Calculated properties

(2×1)-reconstructed Ge(100) surface with each dimer atom capped by a single H, ordered monolayer of the alkene C13H26 (Ge-H* + R-CH=CH2 → Ge-CH2CH2R*, R = undecyl), coverage 3.13 molecules nm⁻², 1 per surface cell; optB88-vdW on rev-vdW-DF2 geometries (remark: not checked against measurements); grafting energy per molecule from the vapour onto the ungrafted surface (favourable when negative): -2.62 eV
Si-I, Mn(Si) defect, charge -1, spin 2, about Cs symmetry, nucleus: Si with 4 Si at 2.33 to 2.36 Å, 3.87 Å from the atom with the most spin, mean of 2 alike; DD-PBE0 on HSE06 geometries (remark: may be spin-contaminated); atomic spin population (Voronoi partitioning): 0.014 electrons
monoclinic Ga2O3, Li(Ga) defect, 6-fold O-coordinated Ga site, mean distance 2.00 Å, total magnetic moment 1 μB for q = -1 and 0 μB for q = -2, metastable configuration for q = -1; HSE06 (remark: such barriers missed their lab check, and real ones can be far lower); classical barrier for electron capture at charge state -1 (configuration-coordinate diagram): 0.41 eV; nonradiative electron capture barrier in the Marcus approximation, charge state -1 before capture: 0.79 eV
gas-phase dissociative electron attachment e⁻ + SiH3(CH2tBu) → SiH3⁻ + CH2tBu; CCSD(T)//ωB97X-D3(BJ) (remark: not checked against measurements); reaction threshold energy from thermochemistry at 0 K: 2.24 eV
SiH3N(CH3)2–TiSi2(131) adsorption system (Strukturbericht C54 substrate, Si/Ti termination, Miller indices in the a < b < c setting); rev-vdW-DF2 (remark: some starts fell apart, so it may be short-lived); d(N_ads–Ti_surf), shortest: 2.14 angstrom; d(Si_ads–Ti_surf), shortest: 2.65 angstrom; d(H_ads–Ti_surf), shortest: 1.82 angstrom; r(C–N) within the adsorbate: 1.48 angstrom; r(N–Si) within the adsorbate: 1.91 angstrom; longest Si-H bond length in the adsorbate: 1.75 angstrom
gaseous MoCpH(CO)2, name: dicarbonyl(cyclopentadienyl)hydridomolybdenum; ωB97M-V//ωB97X-D3(BJ); Mo 4d AO contribution to the excess-electron MO (optimized anion): 61 %; C 2p AO contribution to the excess-electron MO (optimized anion): 19 %; O 2p AO contribution to the excess-electron MO (optimized anion): 17 %; RMS orbital radius of the additional electron in the relaxed negative ion: 1.8 angstrom
otherwise Cl-covered Si(001)-2×1, reaction Cl* + H* → HCl(g) (recombinative desorption) at the two atoms of one dimer (Ge-Cl and Ge-H), 2.36 nm² cell; HSE06-D3(BJ)//r²SCAN+rVV10 (remark: not checked against measurements); reaction energy including product desorption: 2.07 eV; reaction energy with products still adsorbed: 1.60 eV; energy needed to release the adsorbed product into the gas phase: 0.48 eV
amorphous indium gallium zinc oxide with an atomic ratio of In:Ga:Zn = 1:3:6, O atom (bonded to 1 In, 1 Ga and 2 Zn at 1.93 to 2.13 Å), defect-free, melt-quenched sample 3; HSE06 on r²SCAN geometries (remark: such values missed their lab check; a learned potential made the glass); ¹⁷O C_Q: 2.59 MHz